r2SCAN+rVV10 gives Ba-doped polar orthorhombic ZrO$_2$ (Pca2₁) with Ba on 6.25% of cation sites and charge-compensating vacancies on 3.12% of O sites (clamped to the polar phase's (111) plane at -2% biaxial strain, in its own lowest orientation, one quasi-random Zr30Ba2O62 cell) an effective coordination number of barium of 6.8, a mean bond distance of Ba to its bonded neighbours of 2.596 angstrom, an effective coordination number of zirconium of 6.5, a mean bond distance of Zr to its bonded neighbours of 2.126 angstrom, an effective coordination number of oxygen of 3.2 and a mean bond distance of O to its bonded neighbours of 2.127 angstrom.